Crystal & Symmetry & System & Theory & Remark & Hole effective mass (harmonic mean over directions) [m0] \\
\hline
trigonal barium nickel niobate (Ba3NiNb2O9) & No. 164 & uniaxial strain ε = -2.25% along [11-20] & GGA-PBEsol & doubtful & 3.158 \\